Computed values

compound & case & theory & remark & result \\
\hline
2H-WSe2 (P63/mmc) with Nb on 4.17% of the W sites (6.7×10²⁰ cm⁻³) & bulk layered crystal, periodic array of neutral dopants, at the undoped r2SCAN+rVV10 lattice, no spin-orbit coupling & TASK on r2SCAN+rVV10 geometries & not checked against measurements & number of free holes per dopant 1 \\
F-43m InAs with [Ge_As] = 1.1×10²¹ cm⁻³ (6.25% of As sites) & periodic array of neutral dopants, at the undoped r2SCAN+rVV10 lattice, no spin-orbit coupling & DFT (r2SCAN) & not checked against measurements & number of free holes per dopant 1 \\
crystalline silicon (Fd-3m) with 3.9×10²⁰ cm⁻³ of aluminum impurities occupying 0.781% of the lattice sites & periodic array of neutral dopants, at the undoped r2SCAN lattice, no spin-orbit coupling & LAK on r2SCAN geometries & not checked against measurements & number of free holes per dopant 1 \\
bulk GaAs (F-43m) in which 3.7% of the gallium sites are occupied by beryllium (impurity density 8.1×10²⁰ cm⁻³) & periodic array of neutral dopants, at the undoped r2SCAN lattice, no spin-orbit coupling & TASK on r2SCAN geometries & not checked against measurements & number of free holes per dopant 1 \\
F-43m SiGe with [Al_Si] = 1.5×10²¹ cm⁻³ (6.25% of Si sites) & ordered alloy, periodic array of neutral dopants, at the undoped r2SCAN lattice, no spin-orbit coupling & TASK on r2SCAN geometries & not checked against measurements & number of free holes per dopant 1 \\
2H-MoS2 (P63/mmc) with V on 4.17% of the Mo sites (7.7×10²⁰ cm⁻³) & bulk layered crystal, periodic array of neutral dopants, at the undoped r2SCAN+rVV10 lattice, no spin-orbit coupling & HSE06 on r2SCAN+rVV10 geometries & not checked against measurements & number of free holes per dopant 1; calculated band gap of the undoped host 1.489 eV \\
bulk GaAs (F-43m) in which 3.12% of the gallium sites are occupied by beryllium (impurity density 6.9×10²⁰ cm⁻³) & periodic array of neutral dopants, at the undoped r2SCAN lattice, no spin-orbit coupling & DFT (r2SCAN) & not checked against measurements & number of free holes per dopant 1 \\
InP (F-43m) with Mg on 3.7% of the In sites (7.3×10²⁰ cm⁻³) & periodic array of neutral dopants, at the undoped r2SCAN+rVV10 lattice, no spin-orbit coupling & TASK on r2SCAN geometries & not checked against measurements & number of free holes per dopant 1 \\